PET-MAD-S 1.6 (machine-learned potential) gives TaRh5 (P-62m, #189) an arithmetic mean of the Voigt and Reuss shear moduli of 113.1 GPa, an isotropic Young's modulus in the Voigt–Reuss–Hill (VRH) scheme of 294.7 GPa, a stiffness matrix element C11 of 400.8 GPa, a stiffness matrix element C12 of 176.1 GPa, a stiffness matrix element C13 of 156.5 GPa and a stiffness matrix element C33 of 461.8 GPa.